Computed values

r2SCAN meta-GGA predicts that Cu₂ScAlSe₄ (I4̄2m, No. 121) has a lowest zone-centre optic mode frequency (negative when imaginary) of 56.08 cm^-1, an average electronic part of the relative permittivity of 7.528 and a long-wavelength index of refraction (isotropic average) of 2.744.

PBEsol on HSE06 bands with spin–orbit coupling gives GeSiC₂ (R3m, No. 160) ([11̄00], [0001] shear strain component = +3.6%) (remark: doubtful) an electron mobility averaged over all directions at room temperature of 856.9 cm2/V·s and a hole mobility at room temperature averaged over x, y and z of 336.5 cm2/V·s.

HISS gives WC-type niobium mononitride a DOS within ~0.2 eV of EF of 0.023 states/eV per atom.

SCAN predicts that Ti₃Te (Pm3̄n, No. 223) has a DOS within ~0.2 eV of EF of 1.440 states/eV per atom.

HSE06 hybrid DFT predicts that lanthanum disulfide (C2/m, No. 12) has a theoretical Eg^dir of 3.454 eV.

SCAN predicts that KBa₂ReO₆ (Fm3̄m, No. 225) has a cell volume per atom of 16.0 Å³ per atom.

r2SCAN meta-GGA predicts that TaCrC (P3m1, No. 156) (+1.5% (112̄0) biaxial strain) has a lattice parameter a of 3.028 Å, a lattice constant c of 4.603 Å, a calculated density of 11.26 g/cm3, a ⟨dNN⟩ of 2.045 Å, a smallest first-neighbour distance of chromium of 1.983 Å and a distance from Cr to its farthest first-shell neighbor of 2.013 Å.

DFT (PBEsol) gives Sn₄PbGeSi₂ (Cm, No. 8) (+3% (001) biaxial strain) a DOS within ~0.2 eV of EF of 0.168 states/eV per atom, an E_strain of 12.31 meV per atom and an avg. in-plane stress (+ = tension) of 2.114 GPa.

rev-vdW-DF2 predicts that ZnGa₂SiP₄ (I4̄2m, No. 121) has a cell volume per atom of 19.8 Å³ per atom.

r2SCAN meta-GGA gives Sn₇C (Pmm2, No. 25) (+0.75% axial strain in the [001] direction) a DOS within ~0.2 eV of EF of 0.153 states/eV per atom, an E_strain of 0.288 meV per atom and a uniaxial stress σ (positive in tension) of 0.392 GPa.

DFT-LDA predicts that Sc₂IrCo (Fm3̄m, No. 225) has a magnetic moment of 0.00 Bohr magnetons per atom.

HSE06 hybrid DFT predicts that Na₂LiRhCl₆ (R3, No. 146) (+0.8% axial strain in the [0001] direction) has a theoretical bandgap of 3.72 eV.